DFT results

crystal & space group & system & method & remark & result \\
\hline
CaPdIn2 & #63 & dilute Mn dopant & r²SCAN & it replaces In; with a chemical potential of -0.55 eV for the replaced atom & enthalpy of dissolution of the solute from its elemental form 0.26 eV \\
clinopyroxene CaZnGe2O6 & - & F atom occupying an O lattice site (FO), Wyckoff site 8f, x = 0.14, y = 0.26, z = 0.66, optimal growth conditions for forming this defect & r²SCAN with HSE06 band edges & - & formation energy (EF = Eg/2) 0.22 eV \\
monoclinic ZrO2 & #14 & defect pair of a Cl atom occupying an O lattice site and a Hf atom occupying a Zr lattice site (ClO–HfZr) & r²SCAN & - & Eb for (Cl_O–Hf_Zr)^{+} from Cl_O^{+} + Hf_Zr^{0} (positive if bound) 0.01 eV; Eb for (Cl_O–Hf_Zr)^{0} from Cl_O^{0} + Hf_Zr^{0} (positive if bound) 0.01 eV \\
CaIr3Si7 (10-11) & #167 & terminated by half a layer of IrSi, with Si beneath & r²SCAN & - & mean in-plane tensile surface stress 0.7 N/m \\
minrecordite (CaZn(CO3)2) & - & La atom occupying a Ca lattice site (LaCa), defect formation energy minimized over growth conditions & r²SCAN with HSE06 band edges & - & defect formation energy at the valence band maximum (q = +1) -2.30 eV; defect formation energy at the valence band maximum (q = 0) 2.90 eV; defect formation energy at the valence band maximum (q = -1) 7.81 eV \\
UFe4P12 (110) & #204 & terminated by half a layer of Fe2P2, with 2 P beneath, from the bulk band edges & r²SCAN & - & E_vac − E_VBM 5.01 eV \\
hexagonal La2O3 & #164 & defect pair of a Ge atom occupying a La lattice site and a La monovacancy (GeLa–VLa) & PBE0 & the host may rearrange around Ge_La–v_La(+1); Ge_La–v_La can rearrange into a lower defect; the host may rearrange around v_La(0) & Eb for (Ge_La–V_La)^{+} from Ge_La^{+} + V_La^{0} (positive if bound) 0.60 eV \\
diamond cubic Si & Fd-3m & Sb on Si's site next to interstitial N & HSE & shallow levels aren't counted & q_max (most positive stable charge) 2 e; minimum stable defect charge q 0 e \\
V3SiC (102) & #62 & Si-terminated, with V beneath & r²SCAN & - & E_vac − EF 4.39 eV \\
InxY1−xN (x = 0.75) & #186 & substitutionally disordered alloy & HSE & - & calculated band gap with SOC 1.50 eV \\
rutile TiO2 & - & diffusion of interstitial P, q = +5 & r²SCAN & In r2SCAN a form with the displaced host atom further from the guest, or the host further rearranged, lies up to 0.5 eV below the lowest compact form & migration energy (Em) parallel to [0 0 1] 0.68 eV; upper-bound migration barrier for 3D percolation 2.23 eV \\
Mg6CdZnO8 & #123 & N atom occupying an O lattice site (NO), 2f site at (0, 0.5, 0), at the chemical potential limit giving the lowest defect formation energy & r²SCAN with HSE06 band edges & - & defect formation energy at the valence band maximum (q = 0) 3.24 eV; defect formation energy at the valence band maximum (q = -1) 4.38 eV \\
Cu2HgSnS4 & #121 & neutral Sn monovacancy (VSn), at the Sn-rich extreme & r²SCAN & - & unrelaxed defect formation energy 4.03 eV; change in total magnetic moment 0.0 μ_B \\
Zn4BeS5 & #119 & Al atom occupying a Be lattice site (AlBe) & r²SCAN with HSE06 band edges & further charges may be stable & transition level ε(+/-) measured from the VBM 3.53 eV; transition level ε(+/-) measured down from the CBM 0.23 eV \\
Au2O(SeO3)2 & #32 & Ni atom occupying an Au lattice site (NiAu), in equilibrium with the host's decomposition products & r²SCAN+rVV10 with HSE06 band edges & - & defect formation energy at the valence band maximum (q = +1) 1.54 eV; defect formation energy at the valence band maximum (q = 0) 1.46 eV; defect formation energy at the valence band maximum (q = -1) 3.37 eV \\
ordered W0.5Mo0.5S2 & #187 & - & r²SCAN+rVV10 & - & cell volume per atom 18.1 Å^3/atom \\
ScInTe3 & #36 & Mg atom occupying a Sc lattice site (MgSc), defect formation energy minimized over growth conditions & r²SCAN+rVV10 with HSE06 band edges & - & defect formation energy at the valence band maximum (q = 0) 0.60 eV; defect formation energy at the valence band maximum (q = -1) 0.63 eV \\
MgHg4Se5 & I-4m2 & (001) surface, ending in half a plane of Hg over Se, Hg, Se, Hg, Se and Mg and, on the other side, ending in half a plane of Hg over Se, Hg, Se and Mg & r²SCAN+rVV10 & - & surface energy γ̄ (mean of top and bottom surfaces) 0.25 J/m^2; directionally averaged mean tensile surface stress f 0.3 N/m \\
Na2Te2O5 & #15 & Cl atom occupying an O lattice site (ClO), crystallographic site 8f, atomic coordinates (0.15, 0.5, 0.25) & DD-RSH-CAM & further charges may be stable & transition level ε(+/-) measured from the VBM 3.90 eV; transition level ε(+/-) measured down from the CBM 1.49 eV \\
wurtz-kesterite Ag2ZnSiS4 & - & Fe atom occupying a Zn lattice site (FeZn), defect formation energy minimized over growth conditions & r²SCAN with HSE06 band edges & - & formation energy (EF = Eg/2) 0.02 eV \\
beta-Ga2O3 & - & defect pair of a Be atom occupying a Ga lattice site and a N atom occupying an O lattice site (BeGa–NO) & r²SCAN & Be_Ga–N_O(+6) has rearranged away from the named sites; the host may rearrange around Be_Ga–N_O(+6); Be_Ga–N_O(+6) may not be converged; Be_Ga–N_O(+4) has rearranged away from the named sites; Be_Ga–N_O(+4) may not be converged; the host may rearrange around Be_Ga–N_O(+4) & transition level ε(6+/4+) measured from the VBM -0.44 eV \\
LaMg2NbN4 & #31 & Ti atom occupying a Nb lattice site (TiNb) & r²SCAN with HSE06 band edges & - & transition level ε(3+/2+) measured from the VBM 0.37 eV; transition level ε(3+/2+) measured down from the CBM 3.13 eV; transition level ε(0/-) measured from the VBM 0.87 eV; transition level ε(0/-) measured down from the CBM 2.63 eV \\
SrPtAuAl5 (103) & #44 & Pt-terminated, with 2 Al beneath & r²SCAN & - & E_vac − EF 4.00 eV \\
Rb2Pt(CN)4 (100) & #74 & terminated by half a layer of Rb, with N beneath, from the bulk band edges & HSE & - & E_vac − E_VBM 5.52 eV \\
rutile HfO2 & - & F atom occupying an O lattice site (FO) & r²SCAN with HSE06 band edges & - & E_ZPL (hole capture, initial charge 0) 5.14 eV; relaxation energy E_rel (hole capture, initial charge 0) 0.85 eV; mean energy of the phonons coupled to hole capture by a centre of charge 0 77 meV; Huang–Rhys factor S (lower bound, hole capture, q = 0) 11.0; classical nonradiative hole-trapping barrier (defect charge 0 before capture) 5.41 eV; emission maximum assuming radiative hole capture by a center of charge 0 4.29 eV \\
monoclinic TbO(OH) & - & (10-1) facet, H-terminated, with O beneath, from the bulk band edges & r²SCAN & 4f levels left out & electron affinity (EA) 1.11 eV \\
Mo3Si0.5Ga0.5 & #223 & substitutionally disordered alloy & r²SCAN & - & enthalpy of formation -0.26 eV/atom \\
LaPS4 & #142 & H at an interstitial site (H_i), defect formation energy minimized over growth conditions & r²SCAN+rVV10 with HSE06 band edges & further charges may be stable & formation energy (EF = Eg/2) 1.35 eV \\
Sr4In2N (103) & #141 & terminated by 2 Sr, with In beneath & r²SCAN & - & mean in-plane tensile surface stress 0.6 N/m \\
Co2Mn3O8 (100) & #31 & O-terminated, with O (out of MnO), Mn (out of MnO) and Co2MnO4 beneath, from the bulk band edges & r²SCAN+U & - & E_vac − E_VBM 5.86 eV \\
MgZnSi2As4 & I-4 & - & r²SCAN & - & enthalpy of formation -0.34 eV/atom \\
Ag2In2Se3S & #5 & H at an interstitial site (H_i) & r²SCAN+rVV10 with HSE06 band edges & - & transition level ε(+/0) measured from the VBM 1.15 eV; transition level ε(+/0) measured down from the CBM 0.01 eV \\